Calculated properties

r²SCAN+rVV10 predicts that the reaction Si-F + HBr → Si-Br + HF of one molecule with one Si-F bond in fluorosilicate glass (SiOF) with 7 atomic percent fluorine (model composition Si36F8O68) (at one 1.58 Å bond picked for a low transition state, with the attacked Si bonded to 1 F and 3 O, and the leaving F to 1 Si, with the molecule beside it, before it reacts) (remark: the glass is a bond-switching model) has a Si···F separation of the attacked centre and the leaving atom of 1.58 Å, an interatomic distance from the attacked Si center to the Br of the reacting molecule of 5.12 Å, a separation of the migrating hydrogen from the molecule-derived bromine of 1.43 Å and a r(leaving F···transferred H) of 2.32 Å.